Computed values

NiGa5 [I4/mcm]
functional: r²SCAN
lattice parameter a: 6.262 angstrom
c: 9.628 angstrom

MoCoSi [F-43m], (110) surface, 5.8 Å film
functional: LDA
magnetization M: 0.00 μ_B/atom

Co₃Zn [P6̄m2]
functional: HSE06
electronic density of states near the Fermi level (within about 0.4 eV): 0.364 states/eV per atom
spin polarization around the Fermi energy: -39.46 %
elastic stiffness constant C11: -260.8 GPa
elastic stiffness constant C12: 405.4 GPa
elastic stiffness constant C13: 37.13 GPa
elastic stiffness constant C33: 258.0 GPa

Ba₂Au₃Zn₄Ge [P4̄m2]
functional: PBEsol
electronic density of states near the Fermi level (within about 0.4 eV): 0.467 states/eV per atom

In₃SeF₇, Cl incorporated on the F sublattice (Cl_F) (site 1 of 3) in a sheet, on 1 of 21 sublattice sites
functional: r²SCAN
theoretical largest eigenvalue gap in the neighborhood of the Fermi level: 3.714 eV
theoretical gap between the highest occupied and lowest unoccupied levels: 3.714 eV

NbPd₂, slab cut parallel to the (010) plane, approx. thickness 10 Å, Ag instead of the outermost Pd
functional: HSE06
electronic density of states near the Fermi level (within about 0.2 eV): 0.504 states/eV per atom

WMoS₃Se [P3̄m1], I incorporated on the Se sublattice (I_Se), on 1 of 6 sublattice sites
functional: rVV10
ΔE_sub: 1.42 eV

D019 Ti3In [P63/mmc], Cd substituting for Ti, 1 in 18
functional: PET-OMAD-S (machine-learned potential)
ΔE_sub: 0.42 eV

(110)-oriented VMnRuCo surface [F4̄3m], d_slab = 8.2 Å
functional: PBEsol
remark: doubtful
surface energy: 2.65 J m-2

RbVP₂S₇ [C2], neutral vanadium interstitial, 33-atom simulation cell
functional: HSE06
remark: doubtful: a label or description may not fit the structure that was computed
max. displacement of host atoms: 2.988 angstrom

(100)-oriented PdZrAs₂ surface [P4/nmm], d_slab = 3.9 Å
functional: optB88-vdW
vacuum work function: 4.63 eV

Hf₆ZrC₃N₄ [C2/m], neutral vacant Hf site (Va_Hf) (next to 6 C), 42-atom cell, μ_i = μ_i(pure element)
functional: MACE-MPA-0 (machine-learned potential)
E_form: 7.24 eV

TiNb₃Co₄Cu₂ [Amm2]
functional: PBEsol
theoretical energy gap: 0.00 eV

Pb₃STeSe [C2/m]
functional: MACE-MPA-0 (machine-learned potential)
bulk modulus B_0: 40 GPa

MgHg₂ZnTe₄ [P4̄m2]
functional: HISS
theoretical energy gap: 1.43 eV

(100)-oriented Ca₂MgAsSb surface [Cmc2₁], d_slab = 4.4 Å
functional: r2SCAN+D3(BJ)
IP: 3.59 eV